Calculated properties

ordered NiGe0.5Si0.5 (Pmc2_1), -1% [010] uniaxial strain; PET-OMat-S (machine-learned potential); volume per atom 13 Å³ per atom
Cd2SeTe (P-4m2); HSE03; theoretical band-gap energy 1.1 eV